Simulation summary

Q: What does DFT-r2SCAN give for GaCoF$_{6}$ (R$\bar{3}$, #148) (uniaxial strain ∥ [0001]: +0.75%)?
A: The atomic volume is 11.6 Å3/atom.

Q: What does OFR2 give for NbIrCuAl (P4$_{2}$/mmc, #131)?
A: The atomic volume is 14.5 Å3/atom.

Q: What does sX-LDA give for Sr3GeO (Pnma) (-0.75% biaxial strain in the (001) plane)?
A: The calculated smallest direct gap is 0.415 eV.

Task: estimate the MACE-MPA-0 (machine-learned potential) result for Co$_{2}$Pt$_{3}$Ni$_{2}$ (Cm, #8).
Answer: atomic volume 13.3 Å3/atom

Task: estimate the DFT-PBEsol result for Y2BiTe (Fd-3m).
Answer: atomic volume 29.1 Å3/atom

Q: What does PBE0 give for monoclinic silver antimony disulfide (C2/c, #15) (initial space group Cc)?
A: The calculated band gap is 2.81 eV.
In experiments on it, the band gap is 1.7 eV (miargyrite).

Q: What does DFT-PBEsol give for ScCu$_{4}$As$_{2}$ (P4$_{2}$/mnm, #136)?
A: The ΔE$_{f}$ is -0.38 eV per atom.

Q: What does SevenNet-l3i5 (machine-learned potential) give for Ru3NiGa4 (R-3m)?
A: The lowest q = 0 optical phonon frequency ν$_{opt}$ (minus sign if imaginary) is 84.67 cm-1.

Q: What does SevenNet-l3i5+D3(BJ) (machine-learned potential) give for ScO$_{2}$ (scandium dioxide) (C2/m, #12) (+2.4% (001) biaxial strain)?
A: The elastic strain energy is 9.740 meV/atom and the half-trace of the in-plane stress tensor (compression negative) is 5.860 GPa.

Task: estimate the r2SCAN+D3(BJ) result for tetragonal CHN (P = 0.5 GPa).
Answer: calculated band gap 6.99 eV

Task: estimate the r2SCAN+SOC result for Hf$_{4}$AuGeC$_{2}$ (P$\bar{6}$m2, #187) (+1.5% (0001) biaxial strain).
Answer: atomic volume 16.4 Å3/atom

Q: What does DFT-HSE06 give for Fe4ZnGa3 (R-3m) (-1.6% uniaxial strain along [1-100])?
A: The DOS within ~0.2 eV of E$_{F}$ is 0.247 states/eV per atom, the spin polarization around the Fermi energy is -25.61 % and the maximum spin magnetic moment on a single atom is 2.675 μ_B.